1. Mg3Si2 (space group P43212, No. 96): r²SCAN number of 3p electrons per silicon atom in filled states 3.9, silicon 3p band centre (filled states only, Fermi level at zero) -3.24 eV
2. KTlRuBr6 (space group P-31c, No. 163): r²SCAN+rVV10 number of 3p electrons per potassium atom in filled states 6.0, K 3p-band center vs. VBM (occupied states) -13.28 eV, number of 6s electrons per thallium atom in filled states 1.5, Tl 6s-band center vs. VBM (occupied states) -5.48 eV, number of 6p electrons per thallium atom in filled states 1.2, number of 4d electrons per ruthenium atom in filled states 6.9
3. Ag2SeF6 (space group P42/mnm, No. 136): r²SCAN number of 4d electrons per silver atom in filled states 9.9, Ag 4d-band center vs. VBM (occupied states) -1.16 eV, number of 4p electrons per selenium atom in filled states 1.7, Se 4p-band center vs. VBM (occupied states) -7.51 eV, number of 2p electrons per fluorine atom in filled states 5.5, F 2p-band center vs. VBM (occupied states) -4.57 eV
4. TaNbCrFe (space group F-43m, No. 216): r²SCAN number of 3d electrons per iron atom in filled states 6.8, iron 3d band centre (filled states only, Fermi level at zero) -2.10 eV
5. Sc3ZnAl3 (space group Imm2, No. 44): r²SCAN number of 3d electrons per scandium atom in filled states 1.9, scandium 3d band centre (filled states only, Fermi level at zero) -1.39 eV, number of 3d electrons per zinc atom in filled states 9.9, zinc 3d band centre (filled states only, Fermi level at zero) -7.47 eV, number of 3p electrons per aluminum atom in filled states 2.6, aluminum 3p band centre (filled states only, Fermi level at zero) -2.58 eV
6. Fr4ZnAs2 (space group R-3m, No. 166): r²SCAN+rVV10 number of 3d electrons per zinc atom in filled states 10, Zn 3d-band center vs. VBM (occupied states) -6.79 eV, number of 4s electrons per arsenic atom in filled states 1.8, As 4s-band center vs. VBM (occupied states) -9.38 eV, number of 4p electrons per arsenic atom in filled states 4.7, As 4p-band center vs. VBM (occupied states) -0.89 eV
7. Y4PSe2 (space group R-3m, No. 166): r²SCAN+rVV10 number of 4d electrons per yttrium atom in filled states 2.1, yttrium 4d band centre (filled states only, Fermi level at zero) -2.90 eV, number of 3p electrons per phosphorus atom in filled states 3.9, phosphorus 3p band centre (filled states only, Fermi level at zero) -3.41 eV, number of 4p electrons per selenium atom in filled states 4.6, selenium 4p band centre (filled states only, Fermi level at zero) -4.82 eV
8. Hf4Fe2Sn5 (space group P2/m): r²SCAN number of 5p electrons per tin atom in filled states 2.7, tin 5p band centre (filled states only, Fermi level at zero) -3.68 eV
9. Pt2AuAl4 (space group C2/m, No. 12): r²SCAN number of 5d electrons per platinum atom in filled states 9.1, platinum 5d band centre (filled states only, Fermi level at zero) -4.27 eV, number of 5d electrons per gold atom in filled states 9.6, gold 5d band centre (filled states only, Fermi level at zero) -5.32 eV, number of 3p electrons per aluminum atom in filled states 2.0, aluminum 3p band centre (filled states only, Fermi level at zero) -4.00 eV
10. La3Pd8Zn3 (space group C2/m): r²SCAN number of 3d electrons per zinc atom in filled states 10, zinc 3d band centre (filled states only, Fermi level at zero) -7.22 eV
11. Na2BaTiO4 (space group I-42m): r²SCAN number of 5p electrons per barium atom in filled states 5.9, Ba 5p-band center vs. VBM (occupied states) -10.62 eV, number of 3d electrons per titanium atom in filled states 2.1, Ti 3d-band center vs. VBM (occupied states) -1.81 eV, number of 2p electrons per oxygen atom in filled states 5.1, O 2p-band center vs. VBM (occupied states) -1.16 eV
12. BaCuCr2O8 (space group P-1, No. 2): r²SCAN+U number of 2p electrons per oxygen atom in filled states 4.8, O 2p-band center vs. VBM (occupied states) -2.48 eV
13. Zr3Ni4 (space group R-3): r²SCAN number of 4d electrons per zirconium atom in filled states 3.2, zirconium 4d band centre (filled states only, Fermi level at zero) -2.53 eV, number of 3d electrons per nickel atom in filled states 8.8, nickel 3d band centre (filled states only, Fermi level at zero) -2.23 eV
14. Na2BaPbO4 (space group I-42m): r²SCAN number of 2p electrons per oxygen atom in filled states 5.1, O 2p-band center vs. VBM (occupied states) -0.95 eV
15. La8PdAs3Te4 (space group R-3m, No. 166): r²SCAN+rVV10 number of 5d electrons per lanthanum atom in filled states 2.0, number of 4f electrons per lanthanum atom in filled states 0.2, lanthanum 4f band centre (filled states only, Fermi level at zero) -2.27 eV, number of 4d electrons per palladium atom in filled states 9.2, palladium 4d band centre (filled states only, Fermi level at zero) -3.41 eV, number of 4s electrons per arsenic atom in filled states 1.5
16. Ti2Al3 (space group P4/m, No. 83): r²SCAN number of 3d electrons per titanium atom in filled states 3.0, titanium 3d band centre (filled states only, Fermi level at zero) -1.47 eV, number of 3p electrons per aluminum atom in filled states 2.3, aluminum 3p band centre (filled states only, Fermi level at zero) -3.31 eV
17. C16H15NO4S (space group P-1, No. 2): r²SCAN+rVV10 number of 2p electrons per carbon atom in filled states 2.7, C 2p-band center vs. VBM (occupied states) -5.07 eV, number of 1s electrons per hydrogen atom in filled states 0.6, H 1s-band center vs. VBM (occupied states) -5.88 eV, number of 2p electrons per oxygen atom in filled states 4.6, O 2p-band center vs. VBM (occupied states) -3.78 eV
18. Ba2LaNbO6 (space group C2/m, No. 12): r²SCAN number of 5p electrons per barium atom in filled states 5.9, Ba 5p-band center vs. VBM (occupied states) -10.71 eV, number of 5d electrons per lanthanum atom in filled states 1.3, La 5d-band center vs. VBM (occupied states) -2.15 eV, number of 4f electrons per lanthanum atom in filled states 0.3, La 4f-band center vs. VBM (occupied states) -1.10 eV
19. Ba4ErRu3O12 (space group Cm, No. 8): r²SCAN number of 2p electrons per oxygen atom in filled states 5.0, O 2p-band center vs. VBM (occupied states) -3.67 eV
20. CaLaCuSi3 (space group Fmmm, No. 69): r²SCAN number of 5d electrons per lanthanum atom in filled states 2.3, lanthanum 5d band centre (filled states only, Fermi level at zero) -2.32 eV, number of 4f electrons per lanthanum atom in filled states 0.1, lanthanum 4f band centre (filled states only, Fermi level at zero) -2.15 eV, number of 3d electrons per copper atom in filled states 9.7, copper 3d band centre (filled states only, Fermi level at zero) -3.65 eV
21. NbFeGe (space group P4/nmm, No. 129): r²SCAN number of 4p electrons per germanium atom in filled states 3.1, germanium 4p band centre (filled states only, Fermi level at zero) -3.96 eV
22. Zr2Rh5In (space group Pbam, No. 55): r²SCAN number of 5p electrons per indium atom in filled states 2.3, indium 5p band centre (filled states only, Fermi level at zero) -3.10 eV
23. RhPt2Bi4 (space group C2/m): r²SCAN number of 6p electrons per bismuth atom in filled states 3.1, bismuth 6p band centre (filled states only, Fermi level at zero) -3.39 eV
24. SrGeAs2 (space group C2/c): r²SCAN+rVV10 number of 4s electrons per germanium atom in filled states 1.3, Ge 4s-band center vs. VBM (occupied states) -9.38 eV, number of 4p electrons per germanium atom in filled states 2.5, number of 4s electrons per arsenic atom in filled states 1.7, As 4s-band center vs. VBM (occupied states) -10.31 eV, number of 4p electrons per arsenic atom in filled states 4.0